rhombohedral LaOF (R-3m) | r2SCAN | bulk modulus K: 119 GPa
Br6GdNa3 (P2_1/c) | r²SCAN+rVV10 | bulk modulus K: 21 GPa
Al7CaCuLa (P4mm) | r2SCAN | bulk modulus K: 73 GPa
VNiAs (P-62m) | r2SCAN | bulk modulus K: 156 GPa
W5As4 (I4/m) | r2SCAN | bulk modulus K: 184 GPa
Mo3NPd (Cmmm) | r2SCAN | bulk modulus K: 282 GPa
Ti2Co2Sn (R-3m) | r2SCAN | bulk modulus K: 137 GPa
C2GaSZr4 (P-6m2) | r2SCAN | bulk modulus K: 150 GPa
SrSn2Cl6·5H2O (C2/c) | r²SCAN+rVV10 | bulk modulus K: 21 GPa
Na2MgSn (P63/mmc) | r2SCAN | bulk modulus K: 26 GPa
CLa4Sn2 (I4/mmm) | r2SCAN | bulk modulus K: 55 GPa
CsKNi(CN)4 (C2/c) | r2SCAN | bulk modulus K: 16 GPa
Gd3O7Ta (Cmcm) | r2SCAN | bulk modulus K: 147 GPa
Mn2NbTi (Fm-3m) | r2SCAN | bulk modulus K: 185 GPa
BBi3Zr5 (P6_3/mcm) | r2SCAN | bulk modulus K: 108 GPa
CrS3Sb (Pnma) | r²SCAN+rVV10 | bulk modulus K: 49 GPa
Mg2ZrPd3 (P-3m1) | r2SCAN | bulk modulus K: 117 GPa
Mn2RhTe6 (P-31m) | r²SCAN+rVV10 | bulk modulus K: 40 GPa
AgO6SbW (P-31c) | r2SCAN | bulk modulus K: 80 GPa
AsLa6Sb5 (C2/m) | r²SCAN+rVV10 | bulk modulus K: 59 GPa
H4LiN2Rb (Pnma) | r²SCAN+rVV10 | bulk modulus K: 25 GPa
CoRuY2Zn (Imm2) | r2SCAN | bulk modulus K: 96 GPa
AlCu2MgTe4 (I-42m) | r²SCAN+rVV10 | bulk modulus K: 53 GPa
Au3Ca2Ga4Mg (P-4m2) | r2SCAN | bulk modulus K: 75 GPa